SnSi2O6 (C2)
functional: WC
V/N: 13.3 Å³/atom

rhombohedral GaIn3PSb3 (No. 160)
functional: DFT-PBEsol
V/N: 30.6 Å³/atom